First-principles data

r²SCAN50 predicts that rhombohedral ordered Mg0.2Cd0.8Se0.2Te0.8 (R3m) has a computed min. direct gap of 3.655 eV.
GGA-PBEsol predicts that tetragonal SrAuIn2Ge (I4mm) (uniaxially strained by +0.5% along [110]) has an average DOS within approximately ±0.2 eV of the Fermi level of 0.264 states/eV per atom, a strain-induced change in total energy of 0.148 meV atom⁻¹ and a uniaxial stress (tension positive) of 0.372 GPa.
PET-OMat-S (machine-learned potential) predicts that rhombohedral AuSn2Sb (R-3m) has a bulk elastic modulus of 56 GPa.
GGA-PBEsol predicts that orthorhombic In2Ga3BSb6 (Pmm2) has a ΔE_f of 0.08 eV atom⁻¹.
PET-OMAD-S (machine-learned potential) gives monoclinic ordered WVSi1.5Ge0.5 (Pm) a lowest zone-centre optic mode frequency (negative when imaginary) of 87.72 cm^-1.
SevenNet-l3i5+D3(BJ) (machine-learned potential) gives trigonal RbK2Cl3 (P-3m1) an average volume per atom of 32.3 Å³ per atom.
PET-OMat-S (machine-learned potential) gives orthorhombic Ga6PSb5 (Pmm2) a Hill-averaged shear modulus G_H of 30.12 GPa, an isotropic Young's modulus in the Voigt–Reuss–Hill (VRH) scheme of 74.53 GPa, a Poisson's ratio (Voigt–Reuss–Hill average) of 0.237, a Vickers hardness (empirical model) of 4.549 GPa, a polycrystalline longitudinal sound velocity of 4.112 km s⁻¹ and a speed of sound (shear waves, polycrystal) of 2.414 km s⁻¹.
HSE06 predicts that cubic Ba2CdSeO6 (Fm-3m) has a computed min. direct gap of 1.804 eV.
MACE-MPA-0+D3(BJ) (machine-learned potential) gives CsPO3 (Immm) an average volume per atom of 22.6 Å³ per atom.
GGA-PBEsol predicts that orthorhombic ordered Ba2Al0.5Ga1.5O5 (Fmm2) has an electron band mass of 0.22 m0.
r²SCAN predicts that perovskite BiInO3 (Pna2_1) (+1% biaxial strain parallel to (010)) has a strain-induced change in total energy of 1.513 meV atom⁻¹ and an average in-plane stress (tensile positive) of 1.710 GPa.
GGA-PBEsol predicts that trigonal PbGe2 (P-3m1) has a bulk elastic modulus of 47 GPa.